DFT results

SnHgS2 [P-1, no. 2] by MACE-MPA-0 (machine-learned potential) -> formation energy -0.23 eV atom⁻¹
BeZnSe2 (010) [Pmc21, no. 26], 19.8 Å thick layer by HSE06 -> theoretical direct band gap 3.386 eV
ZrCu2Ga (110) [Fm-3m, no. 225], 6.5 Å thick layer by rev-vdW-DF2 (remark: doubtful: it includes the strain energy of another functional's geometry) -> E_surf 1.75 J/m^2
Mg2Cd2ZnTe5 [I-4m2, no. 119], neutral V_{Te} center (next to 4 Cd), 50-atom simulation cell, with respect to the elemental phases by r2SCAN+D3(BJ)-ATM (remark: doubtful: it includes the strain energy of another functional's geometry) -> E_form 2.95 eV
La2W3O12 [C2/c, no. 15], Sc_{La} center, 1 of 4 replaced by r²SCAN -> substitution energy E_sub 1.55 eV
Y2Ir3Rh [R-3m, no. 166] by r²SCAN -> lattice parameter a 5.331 Å, c-axis lattice parameter 13.04 Å
BaAg2In2 (100) [P4/nmm, no. 129], 9.5 Å thick layer by WC (remark: doubtful: it includes the strain energy of another functional's geometry) -> E_surf 0.81 J/m^2
KH3Cu2P2O8F2 [C2/m], neutral O vacancy (site 2 of 3), 36-atom cell by HSE06 -> theoretical HOMO-LUMO gap 2.592 eV, total spin magnetic moment of the cell 4 μ_B, max. atomic spin moment ms 0.802 μ_B
ZrO2 [P42/nmc], Ru substituting for Zr, 1 in 16 by PBEsol -> substitution energy E_sub 9.05 eV
CaTi2O5 [P-1, no. 2] by M08-HX -> theoretical Eg 7.84 eV
Cd3PCl3 [Pm, no. 6], As_{P} center, 1 of 4 replaced by WC -> theoretical width of the largest electronic gap close to EF 1.097 eV, theoretical HOMO-LUMO gap 1.097 eV; vs expt.: undoped Cd3PCl3 (phase not stated): optical gap = 2.7 eV (UV-visible absorption)
CaPt2ZnSi [P4/nmm, no. 129], neutral V_{Si} center, 30-atom simulation cell by PBEsol -> density of states within about 0.4 eV of the Fermi energy 0.435 states/eV per atom
MgZrSb [P4/nmm, no. 129] by LDA -> density of states within about 0.2 eV of the Fermi energy 0.291 states/eV per atom
K2MgGeS4 (100) [I-42m, no. 121], 7.6 Å thick layer by PBEsol -> E_surf 0.25 J/m^2
PtPd4AgAu3 [Imm2, no. 44] by PET-OMAD-S (machine-learned potential) -> mean atomic volume 15.5 Å³/atom
BaCoTe2O8 (100) [C2/m, no. 12], 4.2 Å thick layer by r²SCAN -> E_surf 0.72 J/m^2
In4SbTe3 [I4/mmm] by r²SCAN -> density of states within about 0.4 eV of the Fermi energy 0.338 states/eV per atom
TaNb2C2 [R-3m, no. 166], vanadium-on-niobium substitution, 1 of 14 replaced by r²SCAN -> density of states within about 0.4 eV of the Fermi energy 0.392 states/eV per atom
SrNiSiN [P4/nmm, no. 129] by HSE06 -> density of states within about 0.4 eV of the Fermi energy 0.229 states/eV per atom
Ta2W [P-3m1], (0001) surface, 8.5 Å film by HSE06 -> density of states within about 0.2 eV of the Fermi energy 0.727 states/eV per atom
HgGaTeI, neutral Hg_{I} center in a sheet, 36-atom simulation cell by r2SCAN+D4 (remark: doubtful) -> work function 3.82 eV
ZrTi2VSi8 [Amm2, no. 38] by HSE06 -> density of states within about 0.4 eV of the Fermi energy 0.283 states/eV per atom
V3Al [Pm-3n] by HSE06 -> density of states within about 0.4 eV of the Fermi energy 0.707 states/eV per atom, DOS spin polarization near EF -44.52 %, max. atomic spin moment ms 0.556 μ_B
Cd6S4SeTe [P1], In substituting for Cd (next to 2 S, 1 Se and 1 Te), 1 in 12 by r²SCAN -> lattice parameter a 4.300 Å, lattice parameter b 7.407 Å, c-axis lattice parameter 11.30 Å, ⟨dNN⟩ (dopant site, 4-fold coordination) 2.672 Å, per-atom volume change ΔV/V0 1.332 %
La5PSe4 [I4/mmm, no. 139], neutral P_{i} center, 30-atom simulation cell by LDA -> density of states within about 0.4 eV of the Fermi energy 0.362 states/eV per atom
InS [Pnnm], Ni substituting for S, 1 in 16 by r²SCAN -> substitution energy E_sub 2.92 eV
Lu4PtCd [F-43m, no. 216] by WC -> theoretical HOMO-LUMO gap 0.000 eV
Zr2Ta3Ge4 [P21/c, no. 14] by PET-OMAD-S (machine-learned potential) -> formation energy -0.70 eV atom⁻¹
ordered Mg0.75Zn0.25O [P-43m, no. 215], Cu_{Zn} center, 1 of 4 replaced by HSE06 -> total spin magnetic moment of the cell 1 μ_B, max. atomic spin moment ms 0.686 μ_B
MgAu5Cu4 (110) [P4/mmm, no. 123], 9.0 Å thick layer by PET-OMat-S (machine-learned potential) -> E_surf 0.92 J/m^2
CoNiSi [Pnma, no. 62], Mo_{Co} center, 1 of 8 replaced by r²SCAN -> lattice parameter a 5.081 Å, lattice parameter b 3.669 Å, c-axis lattice parameter 6.976 Å, ⟨dNN⟩ (dopant site, 13-fold coordination) 2.599 Å, per-atom volume change ΔV/V0 3.533 %
MgHfPtPd [F-43m, no. 216] by PBEsol -> incompressibility 157 GPa